| crystal | symmetry | case | method | remark | result |
|---|---|---|---|---|---|
| Y2Sc2Ge2N | I4/mmm | (100) surface, 10.6 Å film | PBEsol | - | density of states within about 0.2 eV of the Fermi level 0.657 states/eV per atom |
| Mg2Rh5NiB2 | P4/mbm | V(Ni)^{0}, 40-atom cell | r2SCAN+rVV10 | doubtful | net spin moment of the cell 3.878 μB |
| La2Cu4Zn3Ga | P-4m2 | neutral Ga interstitial, 30-atom cell | LDA | - | density of states within about 0.4 eV of the Fermi level 0.550 states/eV per atom |
| V3N2 | R-3c | (0001) surface, 9.4 Å film | HSE06 | - | calculated band gap 0.00 eV |
| GaSiTe4 | I-4 | Zn(Ga), 1 in 8 | PBEsol | - | substitution energy 0.32 eV |
| YRh2As2 | P4/nmm | - | LDA | - | density of states within about 0.2 eV of the Fermi level 0.618 states/eV per atom |
| CuGa2AsSe2 | Cmc21 | (010) surface, 10.3 Å film | r2SCAN | - | electron affinity 3.91 eV |
| h-yttrium indate | - | - | optB88-vdW | doubtful: it includes the strain energy of another functional's geometry | formation energy -2.87 eV per atom |
| BaZrNb2O8 | P-3m1 | - | HISS | - | calculated band gap 6.44 eV |
| Zr5NbC5 | C2/m | (100) surface, 14.7 Å film | PBEsol | - | work function 3.46 eV |
| Al2GeTe | I-42d | - | BEEF-vdW | - | calculated band gap 1.27 eV |
| NiAl2O4 (nickel(II) aluminate) | I41/amd | Te(Al), 1 in 8 | PBEsol | - | lattice constant c 8.145 Å; mean distance from the doped site to its 6 nearest neighbours 2.174 Å; change in volume per atom 5.118 % |
| zircon (ZrSiO4) | - | Cd(Si), 1 in 6 | AM05 | - | net spin moment of the cell 2 μB; largest spin moment on one atom 0.429 μB |
| Pb2SSe | P4/nmm | (110) surface, 12.3 Å film | PBEsol | - | surface energy 0.22 J/m² |
| Fe7Co | Fmmm | - | r2SCAN | doubtful: it relaxed to a cell whose proportions differ from the given one's by over 8% | calculated band gap 0.00 eV |
| Cr2MoVO6 | R3 | Bi(Cr) (site 2 of 2), 1 in 8 | PBEsol | - | density of states within about 0.4 eV of the Fermi level 0.358 states/eV per atom; spin polarisation near the Fermi level -61.01 %; net spin moment of the cell 1.002 μB; largest spin moment on one atom 2.000 μB |